* SiH3(NMe2) adsorbed on β-Si3N4(0001) with 6.0 NH2 and 6.0 NH per nm², adsorbed without dissociation, 0.67/nm²: r2SCAN+rVV10 shortest hydrogen bond (N-H···N, from the surface's H to the acceptor) 2.20 Å, largest change in Si-H bond length on adsorption 0.011 Å
* EtSH adsorbed on GaN(0001), with OH on three in four of the top Ga atoms and H2O on the rest, adsorbed without dissociation, 0.95/nm²: r2SCAN+rVV10 (remark: the slab has an unscreened polarization field; the surface is metastable, as it has a lower form) shortest hydrogen bond (S-H···O, from the adsorbate's H to the acceptor) 2.01 Å, largest change in S-H bond length on adsorption 0.012 Å
* Me2O adsorbed on hydroxylated α-Al2O3(0001), with 15.3 bridging OH per nm², adsorbed without dissociation, 0.73/nm²: r2SCAN+rVV10 shortest hydrogen bond (O-H···O, from the surface's H to the acceptor) 1.84 Å, largest change in C-O bond length on adsorption 0.010 Å
* trisilylamine adsorbed on Si(100)-(2×1), with one OH and one H on each dimer, and every OH on the same side of the row, adsorbed without dissociation, 0.85/nm²: r2SCAN+rVV10 shortest hydrogen bond (O-H···N, from the surface's H to the acceptor) 1.98 Å, largest change in Si-N bond length on adsorption 0.020 Å
* SiH2I2 adsorbed on TiN(111), with a full layer of O in the places of the next N, and H on one O in three, coverage 1.08 per nm², intact: r2SCAN+rVV10 (remark: an idealized termination) shortest hydrogen bond (O-H···I, from the surface's H to the acceptor) 2.73 Å, largest change in I-Si bond length on adsorption 0.011 Å, largest change in Si-H bond length on adsorption 0.002 Å
* As(NMe2)3 adsorbed on α-cristobalite SiO2(101) with 4.9 single silanols per nm², adsorbed without dissociation, 0.61/nm²: r2SCAN+rVV10 shortest hydrogen bond (O-H···N, from the surface's H to the acceptor) 1.57 Å, largest change in As-N bond length on adsorption 0.081 Å, largest change in C-N bond length on adsorption 0.020 Å
* N2O on Si0.5Ge0.5(100) with mixed Si–Ge dimers, OH on the Si end and H on the Ge end, on alternate sides of the row, adsorbed without dissociation, 0.82/nm²: r2SCAN+rVV10 (remark: one random arrangement of the alloy; at best metastable, as a reacted form is lower in r2SCAN+rVV10) shortest hydrogen bond (O-H···O, from the surface's H to the acceptor) 1.99 Å, largest change in N-O bond length on adsorption 0.005 Å, largest change in N-N bond length on adsorption -0.004 Å
* HCl adsorbed on amorphous Si2N2O with 1.7 NH2, 3.4 OH and 3.4 NH per nm², coverage 0.85 per nm², intact: r2SCAN+rVV10 (remark: one small patch, and a learned potential made the glass; the surface is metastable, as it has a lower form; at best metastable, as a reacted form is lower in r2SCAN+rVV10) shortest hydrogen bond (Cl-H···O, from the adsorbate's H to the acceptor) 1.46 Å, largest change in Cl-H bond length on adsorption 0.102 Å
* BuNH2 adsorbed on 4H-SiC(0001), with one OH on each top Si atom, adsorbed without dissociation, 1.02/nm²: r2SCAN+rVV10 (remark: an idealized termination) shortest hydrogen bond (O-H···N, from the surface's H to the acceptor) 1.55 Å
* H2S on NH2/H-terminated AlN(10-10), one NH2 per top Al and one H per top N, adsorbed without dissociation, 1.08/nm²: r2SCAN+rVV10 (remark: at best metastable, as a reacted form is lower in r2SCAN+rVV10) shortest hydrogen bond (S-H···N, from the adsorbate's H to the acceptor) 2.10 Å, largest change in S-H bond length on adsorption 0.025 Å
* HCl adsorbed on Cu(100), with half a layer of Cl in fourfold hollows (c(2×2)), coverage 0.99 per nm², intact: r2SCAN+rVV10 shortest hydrogen bond (Cl-H···Cl, from the adsorbate's H to the acceptor) 2.49 Å, largest change in Cl-H bond length on adsorption 0.006 Å
* H2O adsorbed on zinc-blende ZnS(110), with one H2S for each top Zn, a third of them split into SH and H, adsorbed without dissociation, 0.82/nm²: r2SCAN+rVV10 (remark: the surface is metastable, as it has a lower form) shortest hydrogen bond (S-H···O, from the surface's H to the acceptor) 1.96 Å, largest change in O-H bond length on adsorption 0.014 Å